Task: estimate the PBEsol at r2SCAN's lattice result for P on C's site next to interstitial H in 4H-SiC in P63mc (4H polytype, charge 0, Cs symmetry).
Answer: shortest H–Si bond length at the defect 1.565 Å

Task: estimate the PBEsol at r2SCAN's lattice result for a zinc substitutional complexed with a hydrogen interstitial defect in diamond cubic silicon in Fd-3m (q = -1, point group Cs).
Answer: bond length r(H–Si) at the defect centre (64-site cell, one-point Brillouin-zone sampling) 1.565 Å